Relaxed structures from a DFT study of Ru(CO)5 adsorbed on Al-terminated RuAl(100) precovered with 16.1 H per nm²

They can include metastable forms and reference structures, such as a clean host or a free molecule. Learned potentials proposed many of the starting structures, and made any amorphous part.

A slab (Al72C5H26O5Ru55), relaxed in rev-vdW-DF2 with the first 72 atoms held:
163
Lattice="12.6974 0 0 0 12.6974 0 0 0 30" pbc="T T F"
Al 0 0 6
Al 4.233 0 6
Al 8.465 0 6
Al 2.116 2.116 6
Al 6.349 2.116 6
Al 10.581 2.116 6
Al 0 4.233 6
Al 4.233 4.233 6
Al 8.465 4.233 6
Al 2.116 6.349 6
Al 6.349 6.349 6
Al 10.581 6.349 6
Al 0 8.465 6
Al 4.233 8.465 6
Al 8.465 8.465 6
Al 2.116 10.581 6
Al 6.349 10.581 6
Al 10.581 10.581 6
Ru 2.116 0 7.496
Ru 6.349 0 7.496
Ru 10.581 0 7.496
Ru 0 2.116 7.496
Ru 4.233 2.116 7.496
Ru 8.465 2.116 7.496
Ru 2.116 4.233 7.496
Ru 6.349 4.233 7.496
Ru 10.581 4.233 7.496
Ru 0 6.349 7.496
Ru 4.233 6.349 7.496
Ru 8.465 6.349 7.496
Ru 2.116 8.465 7.496
Ru 6.349 8.465 7.496
Ru 10.581 8.465 7.496
Ru 0 10.581 7.496
Ru 4.233 10.581 7.496
Ru 8.465 10.581 7.496
Al 0 0 8.993
Al 4.233 0 8.993
Al 8.465 0 8.993
Al 2.116 2.116 8.993
Al 6.349 2.116 8.993
Al 10.581 2.116 8.993
Al 0 4.233 8.993
Al 4.233 4.233 8.993
Al 8.465 4.233 8.993
Al 2.116 6.349 8.993
Al 6.349 6.349 8.993
Al 10.581 6.349 8.993
Al 0 8.465 8.993
Al 4.233 8.465 8.993
Al 8.465 8.465 8.993
Al 2.116 10.581 8.993
Al 6.349 10.581 8.993
Al 10.581 10.581 8.993
Ru 2.116 0 10.489
Ru 6.349 0 10.489
Ru 10.581 0 10.489
Ru 0 2.116 10.489
Ru 4.233 2.116 10.489
Ru 8.465 2.116 10.489
Ru 2.116 4.233 10.489
Ru 6.349 4.233 10.489
Ru 10.581 4.233 10.489
Ru 0 6.349 10.489
Ru 4.233 6.349 10.489
Ru 8.465 6.349 10.489
Ru 2.116 8.465 10.489
Ru 6.349 8.465 10.489
Ru 10.581 8.465 10.489
Ru 0 10.581 10.489
Ru 4.233 10.581 10.489
Ru 8.465 10.581 10.489
Al 0.02 0.022 11.93
Al 6.308 2.102 11.939
Al 10.583 2.125 11.936
Al 4.219 4.22 11.91
Al 8.479 4.273 11.939
Al 2.102 6.308 11.939
Al 6.361 6.362 11.91
Al 4.274 8.48 11.939
Al 12.695 8.456 11.935
Al 2.125 10.583 11.935
Al 10.559 10.561 11.93
Al 8.456 12.696 11.936
Al 2.101 2.101 11.975
Al 12.679 4.225 11.973
Al 10.6 6.354 11.973
Al 8.48 8.48 11.975
Al 6.356 10.6 11.973
Al 4.226 12.679 11.973
Ru 8.402 2.18 13.414
Ru 2.178 8.403 13.414
Ru 4.21 2.077 13.53
Ru 2.075 4.208 13.532
Ru 6.351 4.23 13.506
Ru 4.229 6.352 13.507
Ru 8.504 6.371 13.53
Ru 6.372 8.506 13.532
Ru 12.651 10.627 13.466
Ru 10.622 12.656 13.487
Ru 6.346 0.009 13.551
Ru 12.656 2.097 13.57
Ru 10.572 4.235 13.551
Ru 0.009 6.346 13.55
Ru 10.62 8.48 13.565
Ru 4.235 10.572 13.55
Ru 8.484 10.623 13.57
Ru 2.101 12.659 13.565
Al 4.209 4.21 14.619
Al 6.371 6.372 14.619
Al 0.132 8.494 14.745
Al 2.087 10.449 14.745
Al 8.48 0.139 14.756
Al 10.442 2.101 14.756
Al 0.035 0.01 14.915
Al 6.311 2.122 14.944
Al 8.459 4.271 14.944
Al 2.118 6.314 14.945
Al 4.267 8.463 14.945
Al 10.57 10.545 14.912
Al 2.095 2.094 14.962
Al 12.674 4.227 14.985
Al 10.604 6.354 14.983
Al 8.487 8.485 14.961
Al 6.354 10.604 14.985
Al 4.226 12.674 14.983
H 8.284 2.297 15.066
H 2.289 8.292 15.069
H 6.388 0.02 15.23
H 4.207 2.103 15.209
H 2.107 4.209 15.211
H 10.561 4.193 15.23
H 6.318 4.263 15.199
H 4.261 6.319 15.2
H 0.019 6.395 15.228
H 8.478 6.374 15.209
H 6.372 8.474 15.211
H 4.186 10.561 15.228
H 12.545 2.074 15.258
H 10.731 8.499 15.252
H 8.506 10.733 15.257
H 2.081 12.548 15.252
C 12.586 10.691 15.613
C 10.654 12.624 15.572
O 9.712 0.87 16.099
O 0.851 9.731 16.081
H 6.36 2.15 16.541
H 8.431 4.221 16.541
H 2.149 6.361 16.542
H 4.22 8.432 16.542
H 2.086 2.084 16.561
H 12.658 4.195 16.578
H 10.619 6.39 16.577
H 8.497 8.494 16.56
H 6.386 10.62 16.578
H 4.191 12.659 16.576
Ru 11.618 11.648 17.15
C 11.901 0.597 18.136
C 9.974 11.32 18.12
C 12.674 10.605 18.464
O 8.971 11.11 18.637
O 12.083 1.602 18.659
O 0.583 10.004 19.226

A slab (Al72C5H26O5Ru55), relaxed in rev-vdW-DF2 with the first 72 atoms held:
163
Lattice="12.6974 0 0 0 12.6974 0 0 0 30" pbc="T T F"
Al 0 0 6
Al 4.233 0 6
Al 8.465 0 6
Al 2.116 2.116 6
Al 6.349 2.116 6
Al 10.581 2.116 6
Al 0 4.233 6
Al 4.233 4.233 6
Al 8.465 4.233 6
Al 2.116 6.349 6
Al 6.349 6.349 6
Al 10.581 6.349 6
Al 0 8.465 6
Al 4.233 8.465 6
Al 8.465 8.465 6
Al 2.116 10.581 6
Al 6.349 10.581 6
Al 10.581 10.581 6
Ru 2.116 0 7.496
Ru 6.349 0 7.496
Ru 10.581 0 7.496
Ru 0 2.116 7.496
Ru 4.233 2.116 7.496
Ru 8.465 2.116 7.496
Ru 2.116 4.233 7.496
Ru 6.349 4.233 7.496
Ru 10.581 4.233 7.496
Ru 0 6.349 7.496
Ru 4.233 6.349 7.496
Ru 8.465 6.349 7.496
Ru 2.116 8.465 7.496
Ru 6.349 8.465 7.496
Ru 10.581 8.465 7.496
Ru 0 10.581 7.496
Ru 4.233 10.581 7.496
Ru 8.465 10.581 7.496
Al 0 0 8.993
Al 4.233 0 8.993
Al 8.465 0 8.993
Al 2.116 2.116 8.993
Al 6.349 2.116 8.993
Al 10.581 2.116 8.993
Al 0 4.233 8.993
Al 4.233 4.233 8.993
Al 8.465 4.233 8.993
Al 2.116 6.349 8.993
Al 6.349 6.349 8.993
Al 10.581 6.349 8.993
Al 0 8.465 8.993
Al 4.233 8.465 8.993
Al 8.465 8.465 8.993
Al 2.116 10.581 8.993
Al 6.349 10.581 8.993
Al 10.581 10.581 8.993
Ru 2.116 0 10.489
Ru 6.349 0 10.489
Ru 10.581 0 10.489
Ru 0 2.116 10.489
Ru 4.233 2.116 10.489
Ru 8.465 2.116 10.489
Ru 2.116 4.233 10.489
Ru 6.349 4.233 10.489
Ru 10.581 4.233 10.489
Ru 0 6.349 10.489
Ru 4.233 6.349 10.489
Ru 8.465 6.349 10.489
Ru 2.116 8.465 10.489
Ru 6.349 8.465 10.489
Ru 10.581 8.465 10.489
Ru 0 10.581 10.489
Ru 4.233 10.581 10.489
Ru 8.465 10.581 10.489
Al 8.469 0.027 11.935
Al 6.358 2.116 11.938
Al 4.232 4.256 11.902
Al 10.58 6.309 11.897
Al 0.046 8.47 11.947
Al 8.453 8.464 11.925
Al 6.325 10.588 11.94
Al 10.584 10.595 11.925
Al 4.227 12.685 11.911
Al 2.087 2.112 11.952
Al 10.584 2.095 11.967
Al 8.471 4.229 11.963
Al 12.685 4.215 11.959
Al 2.137 6.358 11.958
Al 6.352 6.366 11.959
Al 4.237 8.476 11.964
Al 2.114 10.575 11.975
Al 12.682 12.691 11.973
Ru 10.622 8.426 13.397
Ru 4.206 2.13 13.46
Ru 8.462 2.108 13.54
Ru 12.685 2.099 13.545
Ru 2.089 4.229 13.503
Ru 10.575 4.188 13.52
Ru 6.367 4.27 13.533
Ru 0.038 6.337 13.49
Ru 4.251 6.389 13.521
Ru 2.133 8.469 13.545
Ru 4.248 10.58 13.545
Ru 8.401 10.649 13.469
Ru 12.684 10.564 13.547
Ru 2.085 12.693 13.518
Ru 6.366 0.015 13.612
Ru 8.46 6.358 13.558
Ru 6.381 8.482 13.556
Ru 10.565 12.658 13.557
Al 4.202 4.263 14.615
Al 10.624 6.314 14.611
Al 4.186 0.024 14.653
Al 6.31 2.212 14.746
Al 8.57 8.521 14.729
Al 10.542 10.457 14.749
Al 8.523 0.01 14.917
Al 2.085 2.118 14.943
Al -0.001 4.223 14.95
Al 2.122 6.347 14.949
Al 0.037 8.447 14.934
Al 6.316 10.555 14.899
Al 10.593 2.096 14.971
Al 8.483 4.23 14.968
Al 6.355 6.38 14.983
Al 4.232 8.465 14.976
Al 2.099 10.575 14.96
Al 12.685 12.681 14.974
H 4.175 2.188 15.138
H 10.711 8.238 15.066
H 2.106 0.001 15.198
H 8.427 2.102 15.219
H 12.691 2.107 15.217
H 2.122 4.22 15.183
H 6.31 4.234 15.226
H 10.584 4.192 15.197
H 4.247 6.357 15.199
H 12.693 6.353 15.171
H 2.135 8.454 15.217
H 6.472 8.517 15.243
H 4.247 10.624 15.233
H 12.637 10.565 15.224
H 10.54 12.55 15.249
H 8.53 6.446 15.251
C 8.314 10.71 15.613
C 6.461 0.184 15.751
O 9.277 9.738 16.074
O 6.102 1.358 16.323
H 2.231 2.115 16.535
H 12.648 4.289 16.542
H 2.169 6.286 16.541
H 12.554 8.421 16.524
H 10.505 2.034 16.564
H 8.47 4.237 16.564
H 6.347 6.36 16.58
H 4.312 8.517 16.567
H 2.151 10.626 16.552
H 12.655 12.651 16.567
Ru 7.271 11.576 17.172
C 5.569 11.235 18.008
C 7.62 0.383 18.366
C 8.218 10.35 18.426
O 4.532 11.05 18.466
O 7.855 1.282 19.035
O 8.735 9.658 19.176

A slab (Al72C5H26O5Ru55), relaxed in rev-vdW-DF2 with the first 72 atoms held:
163
Lattice="12.6974 0 0 0 12.6974 0 0 0 30" pbc="T T F"
Al 0 0 6
Al 4.233 0 6
Al 8.465 0 6
Al 2.116 2.116 6
Al 6.349 2.116 6
Al 10.581 2.116 6
Al 0 4.233 6
Al 4.233 4.233 6
Al 8.465 4.233 6
Al 2.116 6.349 6
Al 6.349 6.349 6
Al 10.581 6.349 6
Al 0 8.465 6
Al 4.233 8.465 6
Al 8.465 8.465 6
Al 2.116 10.581 6
Al 6.349 10.581 6
Al 10.581 10.581 6
Ru 2.116 0 7.496
Ru 6.349 0 7.496
Ru 10.581 0 7.496
Ru 0 2.116 7.496
Ru 4.233 2.116 7.496
Ru 8.465 2.116 7.496
Ru 2.116 4.233 7.496
Ru 6.349 4.233 7.496
Ru 10.581 4.233 7.496
Ru 0 6.349 7.496
Ru 4.233 6.349 7.496
Ru 8.465 6.349 7.496
Ru 2.116 8.465 7.496
Ru 6.349 8.465 7.496
Ru 10.581 8.465 7.496
Ru 0 10.581 7.496
Ru 4.233 10.581 7.496
Ru 8.465 10.581 7.496
Al 0 0 8.993
Al 4.233 0 8.993
Al 8.465 0 8.993
Al 2.116 2.116 8.993
Al 6.349 2.116 8.993
Al 10.581 2.116 8.993
Al 0 4.233 8.993
Al 4.233 4.233 8.993
Al 8.465 4.233 8.993
Al 2.116 6.349 8.993
Al 6.349 6.349 8.993
Al 10.581 6.349 8.993
Al 0 8.465 8.993
Al 4.233 8.465 8.993
Al 8.465 8.465 8.993
Al 2.116 10.581 8.993
Al 6.349 10.581 8.993
Al 10.581 10.581 8.993
Ru 2.116 0 10.489
Ru 6.349 0 10.489
Ru 10.581 0 10.489
Ru 0 2.116 10.489
Ru 4.233 2.116 10.489
Ru 8.465 2.116 10.489
Ru 2.116 4.233 10.489
Ru 6.349 4.233 10.489
Ru 10.581 4.233 10.489
Ru 0 6.349 10.489
Ru 4.233 6.349 10.489
Ru 8.465 6.349 10.489
Ru 2.116 8.465 10.489
Ru 6.349 8.465 10.489
Ru 10.581 8.465 10.489
Ru 0 10.581 10.489
Ru 4.233 10.581 10.489
Ru 8.465 10.581 10.489
Al 8.458 0.018 11.938
Al 2.099 2.105 11.902
Al 6.354 2.107 11.941
Al 4.229 4.245 11.947
Al 8.47 4.231 11.912
Al 10.577 6.31 11.934
Al 2.126 6.36 11.912
Al 0.037 8.467 11.943
Al 8.458 8.476 11.923
Al 10.582 10.586 11.931
Al 10.576 2.107 11.96
Al 0.002 4.223 11.953
Al 6.357 6.37 11.956
Al 4.245 8.475 11.977
Al 2.12 10.575 11.959
Al 6.318 10.597 11.955
Al 4.235 12.688 11.966
Al 12.681 12.689 11.966
Ru 10.631 8.409 13.408
Ru 4.216 2.123 13.482
Ru 8.468 2.098 13.526
Ru 12.663 2.104 13.532
Ru 2.115 4.227 13.501
Ru 10.608 4.22 13.533
Ru 6.333 4.27 13.523
Ru 12.69 6.333 13.508
Ru 4.268 6.356 13.54
Ru 8.476 6.379 13.523
Ru 2.132 8.488 13.522
Ru 8.4 10.649 13.472
Ru 12.683 10.566 13.537
Ru 2.089 12.668 13.491
Ru 6.385 8.483 13.563
Ru 4.241 10.599 13.562
Ru 10.57 12.665 13.565
Ru 6.343 0.03 13.664
Al 2.097 2.092 14.631
Al 8.481 4.245 14.625
Al 2.12 6.36 14.629
Al 8.588 8.513 14.74
Al 10.54 10.449 14.739
Al 6.296 2.227 14.752
Al 4.151 0.014 14.949
Al 4.212 4.245 14.94
Al 10.6 6.328 14.94
Al 0.027 8.454 14.929
Al 6.314 10.566 14.904
Al 8.528 12.696 14.906
Al 10.591 2.104 14.97
Al 0.008 4.229 14.956
Al 6.366 6.382 14.978
Al 4.242 8.472 14.955
Al 2.101 10.58 14.968
Al 12.688 12.671 14.959
H 10.738 8.303 15.064
H 0.014 2.107 15.212
H 4.155 2.126 15.16
H 8.45 2.15 15.209
H 2.12 4.2 15.186
H 6.363 4.247 15.217
H 10.59 4.212 15.214
H 0.002 6.349 15.189
H 4.238 6.349 15.219
H 8.483 6.438 15.206
H 2.134 8.454 15.202
H 4.223 10.602 15.239
H 12.634 10.564 15.215
H 2.056 12.694 15.166
H 6.494 8.521 15.251
H 10.548 12.558 15.256
C 8.316 10.711 15.622
C 6.515 0.238 15.793
O 9.28 9.741 16.075
O 6.298 1.436 16.358
H 3.948 0.08 16.528
H 4.184 4.181 16.539
H 10.514 6.376 16.535
H 12.663 8.434 16.526
H 0.002 0.006 16.556
H 10.484 2.098 16.567
H 0.098 4.234 16.551
H 6.453 6.342 16.574
H 4.258 8.458 16.554
H 2.091 10.583 16.558
Ru 7.291 11.572 17.182
C 5.605 11.164 18.042
C 7.622 0.346 18.419
C 8.231 10.326 18.424
O 4.631 10.871 18.571
O 7.861 1.222 19.117
O 8.747 9.632 19.173

A slab (Al72C5H26O5Ru55), relaxed in rev-vdW-DF2 with the first 72 atoms held:
163
Lattice="12.6974 0 0 0 12.6974 0 0 0 30" pbc="T T F"
Al 0 0 6
Al 4.233 0 6
Al 8.465 0 6
Al 2.116 2.116 6
Al 6.349 2.116 6
Al 10.581 2.116 6
Al 0 4.233 6
Al 4.233 4.233 6
Al 8.465 4.233 6
Al 2.116 6.349 6
Al 6.349 6.349 6
Al 10.581 6.349 6
Al 0 8.465 6
Al 4.233 8.465 6
Al 8.465 8.465 6
Al 2.116 10.581 6
Al 6.349 10.581 6
Al 10.581 10.581 6
Ru 2.116 0 7.496
Ru 6.349 0 7.496
Ru 10.581 0 7.496
Ru 0 2.116 7.496
Ru 4.233 2.116 7.496
Ru 8.465 2.116 7.496
Ru 2.116 4.233 7.496
Ru 6.349 4.233 7.496
Ru 10.581 4.233 7.496
Ru 0 6.349 7.496
Ru 4.233 6.349 7.496
Ru 8.465 6.349 7.496
Ru 2.116 8.465 7.496
Ru 6.349 8.465 7.496
Ru 10.581 8.465 7.496
Ru 0 10.581 7.496
Ru 4.233 10.581 7.496
Ru 8.465 10.581 7.496
Al 0 0 8.993
Al 4.233 0 8.993
Al 8.465 0 8.993
Al 2.116 2.116 8.993
Al 6.349 2.116 8.993
Al 10.581 2.116 8.993
Al 0 4.233 8.993
Al 4.233 4.233 8.993
Al 8.465 4.233 8.993
Al 2.116 6.349 8.993
Al 6.349 6.349 8.993
Al 10.581 6.349 8.993
Al 0 8.465 8.993
Al 4.233 8.465 8.993
Al 8.465 8.465 8.993
Al 2.116 10.581 8.993
Al 6.349 10.581 8.993
Al 10.581 10.581 8.993
Ru 2.116 0 10.489
Ru 6.349 0 10.489
Ru 10.581 0 10.489
Ru 0 2.116 10.489
Ru 4.233 2.116 10.489
Ru 8.465 2.116 10.489
Ru 2.116 4.233 10.489
Ru 6.349 4.233 10.489
Ru 10.581 4.233 10.489
Ru 0 6.349 10.489
Ru 4.233 6.349 10.489
Ru 8.465 6.349 10.489
Ru 2.116 8.465 10.489
Ru 6.349 8.465 10.489
Ru 10.581 8.465 10.489
Ru 0 10.581 10.489
Ru 4.233 10.581 10.489
Ru 8.465 10.581 10.489
Al 8.458 0.018 11.938
Al 2.099 2.105 11.902
Al 6.354 2.107 11.941
Al 4.229 4.245 11.947
Al 8.47 4.231 11.913
Al 10.577 6.31 11.934
Al 2.126 6.36 11.912
Al 0.037 8.467 11.943
Al 8.458 8.475 11.922
Al 10.582 10.586 11.931
Al 10.575 2.107 11.96
Al 0.002 4.223 11.953
Al 6.357 6.369 11.955
Al 4.245 8.475 11.977
Al 2.12 10.575 11.959
Al 6.318 10.597 11.954
Al 4.234 12.689 11.966
Al 12.681 12.689 11.966
Ru 10.631 8.409 13.408
Ru 4.217 2.123 13.483
Ru 8.468 2.097 13.527
Ru 12.663 2.104 13.532
Ru 2.115 4.227 13.501
Ru 10.607 4.22 13.533
Ru 6.333 4.27 13.524
Ru 12.69 6.333 13.508
Ru 4.268 6.356 13.539
Ru 8.476 6.378 13.523
Ru 2.132 8.488 13.521
Ru 8.4 10.648 13.471
Ru 12.682 10.566 13.537
Ru 2.089 12.668 13.49
Ru 6.384 8.482 13.562
Ru 4.24 10.598 13.561
Ru 10.569 12.665 13.566
Ru 6.343 0.03 13.664
Al 2.097 2.091 14.631
Al 8.481 4.245 14.625
Al 2.12 6.359 14.629
Al 8.587 8.513 14.739
Al 10.54 10.448 14.74
Al 6.297 2.226 14.754
Al 4.151 0.014 14.947
Al 4.212 4.245 14.94
Al 10.6 6.327 14.94
Al 0.027 8.454 14.929
Al 6.312 10.564 14.901
Al 8.527 12.694 14.907
Al 10.59 2.104 14.97
Al 0.008 4.228 14.956
Al 6.365 6.382 14.978
Al 4.241 8.471 14.954
Al 2.1 10.58 14.968
Al 12.688 12.671 14.959
H 10.738 8.303 15.064
H 0.014 2.107 15.212
H 4.156 2.126 15.161
H 8.45 2.149 15.21
H 2.12 4.2 15.186
H 6.363 4.246 15.217
H 10.59 4.212 15.214
H 0.002 6.349 15.189
H 4.238 6.349 15.219
H 8.483 6.438 15.206
H 2.134 8.454 15.202
H 6.493 8.52 15.25
H 4.222 10.602 15.238
H 12.634 10.564 15.215
H 2.056 12.694 15.166
H 10.547 12.558 15.257
C 8.314 10.71 15.623
C 6.515 0.236 15.795
O 9.279 9.741 16.075
O 6.303 1.434 16.36
H 3.947 0.082 16.527
H 4.183 4.182 16.539
H 10.514 6.376 16.535
H 12.664 8.434 16.526
H 0.003 0.006 16.557
H 10.484 2.098 16.567
H 0.098 4.234 16.551
H 6.453 6.343 16.574
H 4.257 8.456 16.552
H 2.091 10.583 16.557
Ru 7.274 11.557 17.182
C 5.58 11.149 18.023
C 7.595 0.316 18.44
C 8.181 10.28 18.416
O 4.602 10.854 18.545
O 7.825 1.18 19.156
O 8.666 9.555 19.157

A slab (Al72C5H26O5Ru55), relaxed in rev-vdW-DF2 with the first 72 atoms held:
163
Lattice="12.6974 0 0 0 12.6974 0 0 0 30" pbc="T T F"
Al 0 0 6
Al 4.233 0 6
Al 8.465 0 6
Al 2.116 2.116 6
Al 6.349 2.116 6
Al 10.581 2.116 6
Al 0 4.233 6
Al 4.233 4.233 6
Al 8.465 4.233 6
Al 2.116 6.349 6
Al 6.349 6.349 6
Al 10.581 6.349 6
Al 0 8.465 6
Al 4.233 8.465 6
Al 8.465 8.465 6
Al 2.116 10.581 6
Al 6.349 10.581 6
Al 10.581 10.581 6
Ru 2.116 0 7.496
Ru 6.349 0 7.496
Ru 10.581 0 7.496
Ru 0 2.116 7.496
Ru 4.233 2.116 7.496
Ru 8.465 2.116 7.496
Ru 2.116 4.233 7.496
Ru 6.349 4.233 7.496
Ru 10.581 4.233 7.496
Ru 0 6.349 7.496
Ru 4.233 6.349 7.496
Ru 8.465 6.349 7.496
Ru 2.116 8.465 7.496
Ru 6.349 8.465 7.496
Ru 10.581 8.465 7.496
Ru 0 10.581 7.496
Ru 4.233 10.581 7.496
Ru 8.465 10.581 7.496
Al 0 0 8.993
Al 4.233 0 8.993
Al 8.465 0 8.993
Al 2.116 2.116 8.993
Al 6.349 2.116 8.993
Al 10.581 2.116 8.993
Al 0 4.233 8.993
Al 4.233 4.233 8.993
Al 8.465 4.233 8.993
Al 2.116 6.349 8.993
Al 6.349 6.349 8.993
Al 10.581 6.349 8.993
Al 0 8.465 8.993
Al 4.233 8.465 8.993
Al 8.465 8.465 8.993
Al 2.116 10.581 8.993
Al 6.349 10.581 8.993
Al 10.581 10.581 8.993
Ru 2.116 0 10.489
Ru 6.349 0 10.489
Ru 10.581 0 10.489
Ru 0 2.116 10.489
Ru 4.233 2.116 10.489
Ru 8.465 2.116 10.489
Ru 2.116 4.233 10.489
Ru 6.349 4.233 10.489
Ru 10.581 4.233 10.489
Ru 0 6.349 10.489
Ru 4.233 6.349 10.489
Ru 8.465 6.349 10.489
Ru 2.116 8.465 10.489
Ru 6.349 8.465 10.489
Ru 10.581 8.465 10.489
Ru 0 10.581 10.489
Ru 4.233 10.581 10.489
Ru 8.465 10.581 10.489
Al 10.579 2.091 11.919
Al 8.444 4.207 11.92
Al 6.32 6.322 11.918
Al 10.609 6.377 11.919
Al 8.487 8.493 11.922
Al 6.35 10.611 11.924
Al 12.695 12.691 11.923
Al 4.25 0.009 11.97
Al 2.134 2.127 11.973
Al 6.336 2.119 11.972
Al 0.033 4.242 11.957
Al 4.224 4.23 11.989
Al 2.115 6.347 11.983
Al 0.006 8.452 11.979
Al 4.199 8.462 11.961
Al 2.105 10.571 11.968
Al 10.585 10.579 11.969
Al 8.459 12.695 11.966
Ru 10.594 4.235 13.423
Ru 8.465 6.351 13.428
Ru 6.338 8.468 13.42
Ru 2.143 0 13.502
Ru 6.358 0.011 13.549
Ru 0.016 2.13 13.523
Ru 4.241 2.12 13.549
Ru 8.439 2.103 13.538
Ru 0.002 6.342 13.546
Ru 4.227 6.352 13.537
Ru 4.211 10.58 13.514
Ru 12.686 10.551 13.532
Ru 2.104 4.231 13.554
Ru 6.353 4.232 13.56
Ru 2.121 8.462 13.551
Ru 10.576 8.469 13.571
Ru 8.492 10.597 13.557
Ru 10.564 12.694 13.564
Al 0.031 12.682 14.638
Al 10.575 2.187 14.662
Al 8.538 4.28 14.688
Al 10.54 6.289 14.696
Al 6.384 6.411 14.692
Al 8.383 8.416 14.694
Al 6.333 10.533 14.663
Al 4.235 0.001 14.966
Al 8.452 0.005 15.003
Al 2.135 2.125 14.972
Al 6.329 2.123 15.001
Al 4.219 4.239 14.978
Al 12.648 4.239 14.981
Al 2.12 6.346 14.978
Al 0.018 8.446 14.983
Al 4.284 8.465 14.953
Al 2.119 10.57 14.954
Al 10.592 10.571 15.006
H 2.125 0.001 15.178
H 0.019 2.055 15.208
H 4.232 2.113 15.218
H 8.442 2.105 15.218
H 2.085 4.229 15.222
H 6.355 4.249 15.237
H 4.216 6.343 15.208
H 0.02 6.351 15.217
H 2.147 8.467 15.221
H 10.576 8.452 15.248
H 0 10.573 15.209
H 4.192 10.599 15.188
H 8.475 10.595 15.237
H 6.352 12.681 15.224
H 10.62 0.054 15.251
H 4.374 8.487 16.547
H 2.076 10.664 16.542
H 8.469 0.01 16.599
H 2.06 2.038 16.563
H 6.401 2.158 16.593
H 12.569 4.207 16.578
H 4.263 4.27 16.57
H 2.116 6.34 16.569
H 12.651 8.433 16.575
H 10.592 10.586 16.603
H 4.264 12.644 16.558
O 4.391 6.405 18.809
O 4.535 10.57 18.798
O 0.039 6.521 18.949
O 0.241 10.79 18.874
C 3.595 7.188 19.085
C 3.693 9.841 19.084
C 0.998 9.963 19.126
C 0.881 7.272 19.171
Ru 2.294 8.565 19.548
C 2.339 8.575 21.499
O 2.373 8.584 22.647
